Computed values

Task: estimate the r2SCAN+U result for Cu<sub>2</sub>MoO<sub>4</sub> (I-4).
Answer: net magnetic moment 0.00 μB per atom

Task: estimate the r2SCAN meta-GGA result for the (0001) face of CaAl<sub>2</sub>Si<sub>2</sub>O<sub>8</sub> (CAS2) (P-3c1) (remark: may be polar).
Answer: surface energy 2.51 J/m²

Task: estimate the r2SCAN meta-GGA result for AsBa<sub>2</sub>KO<sub>12</sub>Rb<sub>2</sub>W<sub>2</sub> (P-1) (remark: without LO-TO splitting).
Answer: highest zone-center phonon frequency 948 cm⁻¹

In experiments on CdS (P63mc), the density is 4.82 g/cm³ (hexagonal, 298 K) and the cohesive energy is 128 kcal/mol.
Q: What does r2SCAN+rVV10 give for wurtzite cadmium sulphide?
A: The density is 4.79 g/cm³, the energy above competing phases is -395 meV/atom and the cohesive energy is 2.99 eV/atom.

Task: estimate the r2SCAN meta-GGA result for C<sub>9</sub>CaN<sub>18</sub>Na<sub>12</sub>Sr<sub>2</sub> (P-3m1).
Answer: electronic permittivity 2.89, lowest optical vibration 83 cm⁻¹, highest vibration at Γ, with the longitudinal shift 2136 cm⁻¹ and polar coupling factor 1/ε∞ − 1/ε0 0.222

Task: estimate the an index that was given by hand result for half-Heusler IrNbSn (gap: HSE06, wavelength: 365, period: 100, width: 30, height: 150) (remark: with an index that was given by hand).
Answer: wire-grid transmittance at 365 nm 58 %, film's refractive index n at 365 nm 4.02 and film's extinction coefficient k at 365 nm 2.49

Task: estimate the AMSET without the carriers' screening of phonons (r2SCAN's bands fitted to HSE06's, with spin-orbit coupling) result for CuSbTe<sub>2</sub> (copper antimony ditelluride) (Pnma) (temperature: 600, bands: hse06, carriers: electrons, doping: 19).
Answer: rate at which polar phonons scatter electrons in the pure crystal at 600 K 76.9 per ps and Seebeck coefficient with 10¹⁹ electrons per cm³ at 600 K by AMSET -420 μV/K

Q: What does r2SCAN meta-GGA give for Ir<sub>2</sub>Si<sub>3</sub> (P6<sub>3</sub>/mmc)?
A: The formation energy is -0.57 eV per atom.